Simulation summary

According to r²SCAN, germanium(IV) nitride (Ge3N4) (P-43m, cubic) has a K0 of 174 GPa. Experiment gives Ge3N4 (γ, Fd-3m) a bulk modulus of 296 GPa.
According to r²SCAN, Ca5Nb3O12 (P21/c, monoclinic) has a ΔHf of -3.19 eV atom⁻¹.